the CoPt2 (103) surface (I4/mmm) (CoPt2-terminated, with CoPt2 beneath) was studied in DFT-r2SCAN, where its sphere-integrated magnetisation of the outermost platinum atoms equals 0.25 μB and its sphere-integrated magnetisation of the outermost cobalt atoms equals 2.29 μB. Within r²SCAN+U, the Rb2NaMoF6 (110) surface (Fm-3m) (terminated by 2 F, with Rb2NaMoF2 beneath) is found to have a sphere-integrated magnetisation of the outermost molybdenum atoms of 1.66 μB. Within DFT-r2SCAN, the Cr3N2 (01-12) surface (R-3c) (Cr-terminated, with N beneath) is found to have a sphere-integrated magnetisation of the outermost chromium atoms of 2.56 μB. the Sc3MoO6 (11-23) surface (R-3) (terminated by a half layer of O, with a half layer of Mo, a half layer of O and O beneath) was studied in r²SCAN+U, where its sphere-integrated magnetisation of the outermost molybdenum atoms equals 1.41 μB. the Ti3Se4 (11-20) surface (P63/m) (terminated by a half layer of Se, with Ti beneath) was studied in DFT-r2SCAN, where its sphere-integrated magnetisation of the outermost titanium atoms equals 0.63 μB. the EuZnSi (0001) surface (P63/mmc) (terminated by a half layer of Eu, with ZnSi beneath) was studied in DFT-r2SCAN, where its sphere-integrated magnetisation of the outermost europium atoms equals 6.90 μB. Within DFT-r2SCAN, the L12 Ni3Cu (110) surface (terminated by a half layer of Ni, with NiCu beneath) is found to have a sphere-integrated magnetisation of the outermost nickel atoms of 0.82 μB. the MgCo2(PO4)2 (001) surface (P21/c) (terminated by a half layer of Mg, with O beneath) was studied in r²SCAN+U, where its sphere-integrated magnetisation of the outermost cobalt atoms equals 2.48 μB. Within r²SCAN+U, the gamma-CoV2O6 (010) surface (terminated by 3 O, with V beneath) is found to have a sphere-integrated magnetisation of the outermost cobalt atoms of 2.50 μB. Within DFT-r2SCAN, the MnCo2Al3 (103) surface (P4/mmm) (MnCo2Al3-terminated, with MnCo2Al3 beneath) is found to have a sphere-integrated magnetisation of the outermost cobalt atoms of 1.04 μB and a sphere-integrated magnetisation of the outermost manganese atoms of 3.73 μB. the CuC2S2O6F6 (111) surface (P-1) (CS-terminated, with OF beneath) was studied in r²SCAN+rVV10, where its sphere-integrated magnetisation of the outermost copper atoms equals 0.71 μB. the LaCo2As2 (101) surface (I4/mmm) (As-terminated, with Co beneath) was studied in DFT-r2SCAN, where its sphere-integrated magnetisation of the outermost cobalt atoms equals 0.81 μB. the CoZrF6 (01-12) surface (R-3m) (terminated by a half layer of F, with CoZrF4 beneath) was studied in r²SCAN+U, where its sphere-integrated magnetisation of the outermost cobalt atoms equals 2.62 μB. the CuSeO4 (10-1) surface (P21/m) (terminated by a half layer of Cu, with O beneath) was studied in DFT-r2SCAN, where its sphere-integrated magnetisation of the outermost copper atoms equals 0.66 μB. the Ba2BiIrO6 (100) surface (P-1) (terminated by a half layer of Bi, with O beneath) was studied in DFT-r2SCAN, where its sphere-integrated magnetisation of the outermost iridium atoms equals 0.73 μB. Within DFT-r2SCAN, the (101) surface of Ba2RhN2 (I4/mmm) (ending in Ba over N) is found to have a sphere-integrated magnetisation of the outermost rhodium atoms of 0.33 μB. the Magnéli phase Ti6O11 (010) surface (O-terminated, with TiO beneath) was studied in r²SCAN+U, where its sphere-integrated magnetisation of the outermost titanium atoms equals 0.01 μB. Within DFT-r2SCAN, the (101) surface of SrCo2Ge2 (I4/mmm) (ending in half a plane of Sr over Co) is found to have a sphere-integrated magnetisation of the outermost cobalt atoms of 1.64 μB. Within DFT-r2SCAN, the (110) surface of VWO4 (Cmmm) (ending in half a plane of V over O) is found to have a sphere-integrated magnetisation of the outermost vanadium atoms of 1.22 μB. The (110) facet of LaNiO2(O2) (P-1) (O-terminated, with O and LaNi beneath) was studied in r²SCAN+U, where its sphere-integrated magnetisation of the outermost nickel atoms equals 0.88 μB. Within DFT-r2SCAN, the SrGd2O4 (100) surface (Pnma) (terminated by a half layer of Sr, with O, O and Gd beneath) is found to have a sphere-integrated magnetisation of the outermost gadolinium atoms of 6.82 μB. Within r²SCAN+U, the SrNi2F6 (10-11) surface (P-31m) (F-terminated, with F and Ni beneath) is found to have a sphere-integrated magnetisation of the outermost nickel atoms of 1.71 μB. Within DFT-r2SCAN, the Ni3O4 (100) surface (Fd-3m) (terminated by a half layer of Ni, with Ni2O4 beneath) is found to have a sphere-integrated magnetisation of the outermost nickel atoms of 1.39 μB. Within DFT-r2SCAN, the UPb (101) surface (I41/amd) (U-terminated, with Pb beneath) is found to have a sphere-integrated magnetisation of the outermost uranium atoms of 2.38 μB. the CoC4N2H4Cl2 (021) surface (Cmmm) (terminated by 0.5 Cl (out of C2Cl), with 2 H, C2Cl0.5 (out of C2Cl) and CoN2 beneath) was studied in r²SCAN+rVV10, where its sphere-integrated magnetisation of the outermost cobalt atoms equals 2.51 μB. the CoO2 (001) surface (C2/m) (O-terminated, with Co beneath) was studied in r²SCAN+U+rVV10, where its sphere-integrated magnetisation of the outermost cobalt atoms equals 1.04 μB. Within r²SCAN+rVV10, the MnNbS5 (100) surface (P21/m) (S-terminated, with S, S and Nb beneath) is found to have a sphere-integrated magnetisation of the outermost manganese atoms of 2.98 μB. the V2Te2O7F2 (010) surface (P-1) (O-terminated, with F beneath) was studied in r²SCAN+U+rVV10, where its sphere-integrated magnetisation of the outermost vanadium atoms equals 0.71 μB. Within DFT-r2SCAN, the Mg2NiIr5B2 (110) surface (P4/mbm) (terminated by a half layer of Ni, with MgIr2 beneath) is found to have a sphere-integrated magnetisation of the outermost nickel atoms of 1.14 μB. the EuAuIn4 (001) surface (Cmcm) (terminated by a half layer of EuAuIn, with In beneath) was studied in DFT-r2SCAN, where its sphere-integrated magnetisation of the outermost europium atoms equals 6.91 μB. The (001) surface of Ba4Sc3O10 (I4/mmm) (ending in O over Ba) was studied in DFT-r2SCAN, where its sphere-integrated magnetisation of the outermost oxygen atoms equals 0.48 μB. the Eu2PdH4 (010) surface (Pnma) (H-terminated, with Eu2PdH2 beneath) was studied in DFT-r2SCAN, where its sphere-integrated magnetisation of the outermost europium atoms equals 6.71 μB.